Compound & Symmetry & Case & measured & Functional & Remark & Result \\
\hline
Tl$_{5}$Nb$_{2}$S$_{4}$Br$_{9}$ & Immm, #71 & - & - & r2SCAN+rVV10 & - & E$_{form}$ -1.0 eV atom⁻¹ \\
LiLuPb & P6$_{3}$/mmc, #194 & - & - & DFT-r2SCAN & - & E$_{form}$ -0.6 eV atom⁻¹ \\
UZr2TaN4 & R3m & - & - & DFT-r2SCAN & the magnetic order is undecided & total magnetic moment per atom 0.0 μB per atom \\
Rh$_2$USi$_2$ & No. 139 & - & ordered moment = 2 μB (ThCr2Si2 type, for U) & DFT-PBE & - & maximum on-site magnetic moment 1.85 Bohr magnetons; saturation magnetisation μ_0M_s 0.00 T; magnitude of the spin polarization at the Fermi level 0.0 %; energy by which FM order is favored over the best competing order -59 meV per magnetic atom \\
SbSeI & Pnma & gap: HSE06, wavelength: 589, thickness: 500 & - & DFT-r2SCAN & - & computed Kane energy at the minimum direct band gap 0.61 eV \\
LiMnAs & C2 & - & - & DFT-r2SCAN & - & total magnetic moment per atom 0.0 μB per atom \\
EuNO₂Ta & P4/mmm & - & - & DFT-r2SCAN & - & total magnetic moment per atom 0.0 μB per atom \\
Sr2BN2Br & R-3m & - & Sr2BN2Br (trigonal): density = 3.77 g/cm³ (X-ray density) & DFT-PBE & - & density ρ 3.67 g/cc; energy above the convex hull of competing phases -57 meV per atom; cohesive energy 4.97 eV atom⁻¹ \\
FeOsF$_{6}$ & P-1, #2 & - & - & r2SCAN+rVV10 & - & cell volume per atom 12 Å^3/atom \\
Na$_{2}$BaMg$_{2}$Ge$_{2}$ & R-3m, #166 & - & - & DFT-PBE & - & E$_{form}$ -0.2 eV atom⁻¹ \\
RbCaBiF6 & P-6 & - & - & DFT-HSE06 & - & computed electronic band gap 7.0 eV \\
Li$_{2}$MoO$_{2}$ & Immm, #71 & - & - & r2SCAN+U & - & E$_{form}$ -1.8 eV atom⁻¹ \\
Al$_{2}$VBO$_{6}$ & Pnma, #62 & - & - & r2SCAN+U & - & cell volume per atom 9 Å^3/atom \\
TiV$_{2}$O$_{7}$ & P2$_{1}$/m, #11 & - & - & r2SCAN+rVV10 & - & compression modulus 64 GPa \\
TlAgSe & Pnma, #62 & - & - & DD-r2SCANH with spin-orbit coupling & - & computed electronic band gap 1.0 eV \\
NaPdTiCl$_{7}$ & C2/m, #12 & - & - & r2SCAN+U & - & density ρ 2.37 g/cc; energy above the convex hull of competing phases 48 meV per atom \\